First-principles data

Crystal, Symmetry, System, Theory, Remark, Result
ScAlGe, "Cmcm, No. 63", "(100)-oriented surface, film thickness 3.9 Å", hybrid DFT (HSE06), doubtful, vacuum work function 3.76 eV
Ru₄Ir, "R3̄m, No. 166", -, DFT-PBEsol, -, E_form 0.06 eV atom⁻¹
Ca2NH, R-3m, "(11-20) surface, 7.1 Å film", HISS, -, ionization energy 3.39 eV
CoTeI, "Pmmn, No. 59", "atomically thin sheet, number of layers: 2", DFT (LDA), -, vacuum work function 5.20 eV
Li₄OBr₂, "I4/mmm, No. 139", "(100)-oriented surface, film thickness 5.8 Å", HSE12s, -, calculated band gap 4.88 eV
Zn₅SeTe₄, "I4̄, No. 82", -, vdW-DF-cx, doubtful: it includes the strain energy of another functional's geometry, E_form -0.34 eV atom⁻¹
Ta4HfV3C6, P1, -, DFT-PBEsol, -, E_form -0.67 eV atom⁻¹
WCr₄Ga, "F4̄3m, No. 216", "point defect Pb_Ga, substituted fraction x = 1/4", WC, -, "near-Fermi-level density of states (DOS, window half-width ≈ 0.4 eV) 0.815 states/eV per atom"
Ni₃CuAl₂, "P4/mmm, No. 123", "(110)-oriented surface, film thickness 6.1 Å", DFT (LDA), -, "near-Fermi-level density of states (DOS, window half-width ≈ 0.2 eV) 0.461 states/eV per atom"
Ru₂As₃P, "Pm, No. 6", "point defect Pb_P, substituted fraction x = 1/4", DFT (r2SCAN), -, lattice parameter a 5.449 angstrom; lattice parameter b 3.001 angstrom; cell length c 6.184 angstrom; average of the 4 shortest interatomic distances from the doping site 2.652 angstrom; relative change in volume per atom 3.532 %
Ti₆Pt₇Al₁₆, "Fm3̄m, No. 225", "point defect Ni_Pt (site 1 of 2), substituted fraction x = 1/7", MS-PBEl, -, substitution energy E_sub 1.23 eV
InSe, Pmmn, "Sn substituting for In (6-fold site), 1 in 12", DFT (LDA), -, "near-Fermi-level density of states (DOS, window half-width ≈ 0.4 eV) 0.173 states/eV per atom"